Calculated properties

compound & space group & case & functional & E_vac − E_CBM [eV] \\
\hline
MoSeTe & Imm2 & sheet, 2 layers & rVV10 & 4.12 \\
As₂BeK₂Rb₂ & - & (11-20)-cut slab, about 8 Å thick (on the ordered crystal's own axes), with Fe for the outermost Be & PBEsol & 2.42 \\
Tl5Cl3Br2 & C2/m & (010) surface, 8.8 Å film & PBEsol & 2.70 \\
ClLiO₂ & P4₂/ncm & two-dimensional structure, 3 layers & r²SCAN & 1.80 \\